First-principles data

We ran r²SCAN on orthorhombic CuGe2As3 (Imm2) (remark: metallic, and in good metals electrons carry most of the heat; the lattice part leaves out scattering by electrons, so may be too high) and found that its minimum optical phonon frequency ω_min at the Γ point (imaginary modes negative) is 68.79 cm⁻¹, its isotropic average of the lattice thermal conductivity tensor at 300 K is 18.81 W/(m·K) and its isotopically pure lattice thermal conductivity κ_pure at 300 K, averaged over x, y and z is 19.26 W/(m·K).
When tetragonal IrNiSi4 (P4/mmm) is calculated with PBEsol (remark: without LO-TO splitting), the highest phonon wavenumber at q = 0 (without LO–TO splitting) is 428 cm⁻¹.
We ran BLYP on hexagonal Ta4AuC2S (P-6m2) and found that its calculated E_g is 0.00 eV.
When rhombohedral GeSi6C7 (R3m) is calculated with r²SCAN, the average volume per atom is 10.6 Å³ per atom.
When tetragonal Sr4Ag2N (I4/mmm) is calculated with PBEsol, the E_form is -0.34 eV/atom.
We ran MGGAC on As2Sb2SeSTe4 (P2/m) and found that its electron effective mass m* is 0.15 m_e.
We ran HSE06 on orthorhombic ZnGe (Cmc21) (remark: doubtful) and found that its electronic density of states near the Fermi level (within about 0.2 eV) is 0.263 states/eV per atom.
We ran HSE06 on hexagonal TaNbN2 (P-6) (on the lattice of TaWN2) and found that its calculated E_g is 0.00 eV.
We ran r²SCAN on rhombohedral Sc2OSeF2 (R-3m) and found that its static dielectric constant is 23.2.
When tetragonal MoZrCrRu (P4mm) is calculated with MACE-MPA-0 (machine-learned potential), the E_form is -0.03 eV/atom.
When tetragonal Ti2Ru3Ga (P4/mmm) is calculated with rVV10 (remark: doubtful), the electronic density of states near the Fermi level (within about 0.2 eV) is 0.484 states/eV per atom.
We ran Hartree-Fock on orthorhombic In4Al2N3P3 (C222) and found that its calculated lowest direct band-gap energy E_dir is 5.494 eV.